DFT results

According to r2SCAN meta-GGA, intermetallic Sr₂CaAu₄Al₃ (P-4m2) has a heat of formation of -0.67 eV per atom.